SrCa2Zn2, (100) surface slab, roughly 9 angstroms thick, using the ordered phase's crystallographic axes, outermost calcium atoms replaced by barium by optB88-vdW (remark: doubtful) -> DOS within ~0.2 eV of EF 1.002 states/eV per atom
TaMoSe4 (Pmma, orthorhombic), two-dimensional crystal, 2 layers thick by rVV10 -> DOS within ~0.2 eV of EF 0.619 states/eV per atom
Ag4Al3 (Cm), (010) surface, 4.4 Å film by HSE -> DOS within ~0.2 eV of EF 0.405 states/eV per atom
Fe4Co3(001) (I4/mmm, tetragonal), 9.8 Å thick film by optPBE-vdW -> DOS within ~0.2 eV of EF 1.166 states/eV per atom, DOS spin polarization near EF -73.12 %, maximum site-projected spin moment 2.914 Bohr magnetons
TaWN (P4/nmm), (100) surface, 9.2 Å film by GGA-PBEsol -> DOS within ~0.2 eV of EF 0.518 states/eV per atom
Hf2Ni3Cu4 (C2/m) by SG4 -> DOS within ~0.2 eV of EF 0.457 states/eV per atom
Ti4NbGa3(100) (I4/mmm, tetragonal), 10.9 Å thick film by GGA-PBEsol -> DOS within ~0.2 eV of EF 0.888 states/eV per atom
Fe2PtAu, (110) surface slab, with a thickness of about 8 Å by GGA-PBEsol -> DOS within ~0.2 eV of EF 0.853 states/eV per atom, DOS spin polarization near EF -54.83 %, maximum site-projected spin moment 2.997 Bohr magnetons
TiV2Ir (Ama2), (110) surface, 9.8 Å film by GGA-PBEsol -> DOS within ~0.2 eV of EF 1.194 states/eV per atom
MgLa2(001) (Cmcm, orthorhombic), 11.4 Å thick film by r²SCAN (remark: doubtful: the cells may differ in a second way, such as a distortion that only some of them made, so their differences needn't come from the stated change) -> DOS within ~0.2 eV of EF 1.124 states/eV per atom
Ta5Mn4Rh (P4/mmm, tetragonal) by GGA-PBEsol -> DOS within ~0.2 eV of EF 0.607 states/eV per atom, GH 92.29 GPa, polycrystalline Young's modulus (Hill) 247.3 GPa, elastic modulus C11 446.3 GPa, elastic modulus C12 129.2 GPa, elastic modulus C13 199.3 GPa
CaPt2Ga2 (P4/nmm), (100) surface, 8.2 Å film by r²SCAN -> DOS within ~0.2 eV of EF 0.428 states/eV per atom
YRh2Ga2, (100) surface slab, roughly 8 angstroms thick, using the ordered phase's crystallographic axes, outermost gallium atoms replaced by germanium by HSE -> DOS within ~0.2 eV of EF 0.487 states/eV per atom
Zr3N2 (Immm), (100) surface, 9.8 Å film by HSE -> DOS within ~0.2 eV of EF 0.467 states/eV per atom
NbRhPtCu (I-4m2, tetragonal) by vdW-DF3-opt1 -> DOS within ~0.2 eV of EF 0.426 states/eV per atom, mean Fermi speed 5.575 10⁵ m/s
Cr2CoB2 (P4/mbm), (101) surface, 7.8 Å film by GGA-PBEsol (remark: doubtful) -> DOS within ~0.2 eV of EF 0.944 states/eV per atom, DOS spin polarization near EF -17.82 %, maximum site-projected spin moment 2.041 Bohr magnetons
UNI (P4/nmm), sheet, 2 layers by rVV10 (remark: doubtful) -> DOS within ~0.2 eV of EF 1.194 states/eV per atom, DOS spin polarization near EF 100 %
MgNi2Sb (Fm-3m) by TM -> DOS within ~0.2 eV of EF 0.419 states/eV per atom, mean Fermi speed 6.323 10⁵ m/s
Sr2CoTcO6 (I4/m, tetragonal) by r²SCAN (remark: not the ground state) -> DOS within ~0.2 eV of EF 0.312 states/eV per atom, DOS spin polarization near EF -100 %, maximum site-projected spin moment 2.746 Bohr magnetons
Sc2Pd2Ge (C2/c, monoclinic) by SG4 -> DOS within ~0.2 eV of EF 0.517 states/eV per atom
YScPt2 (Fm-3m), (110) surface, 9.5 Å film by r²SCAN+SOC -> DOS within ~0.2 eV of EF 0.550 states/eV per atom
YNbSi (P4/nmm, tetragonal) by OFR2 -> DOS within ~0.2 eV of EF 1.038 states/eV per atom
LaIrZn (P-6m2) by HSE -> DOS within ~0.2 eV of EF 0.425 states/eV per atom, mean Fermi speed 4.679 10⁵ m/s
Ti2Ta4Nb(010) (P-1, triclinic), 18.3 Å thick film by HSE12s -> DOS within ~0.2 eV of EF 1.055 states/eV per atom